Computed values

We ran r²SCAN on a (11-24) slab of hafnium beryllium silicide (HfBeSi) [P6₃/mmc] and found that its surface energy is 2.19 J m⁻².

We ran Boltzmann equation in PET-MAD, on a structure that the potential relaxed and DFT didn't on aluminum tin selenide (Al₂SnSe) [I-42d] (temperature: 300) and found that its relative coherence contribution to the lattice thermal conductivity at room temperature (BTE, machine-learned potential) is 1.00 %, its relative contribution of four-phonon processes to the scattering of heat-carrying modes at room temperature, from the Boltzmann transport equation with a machine-learned potential is 14.0 %, its mean free path above which phonons carry half of the heat at room temperature (Boltzmann transport, machine-learned potential) is 162.4 nm, its a-axis lattice thermal conductivity at room temperature (BTE, machine-learned potential) is 9.13 W m-1 K-1, its κph,b (300 K, MLIP + BTE) is 9.13 W m-1 K-1 and its phonon thermal conductivity along the c axis at room temperature from the BTE with an ML potential is 7.81 W m-1 K-1.

When Ca₃As₂O₆ [P2₁/c] is calculated with r²SCAN, the total magnetic moment per atom is 0.00 μB per atom.

We ran r2SCAN+rVV10 on ZnGeSe3 [C222] and found that its total magnetic moment per atom is 0.00 μB per atom.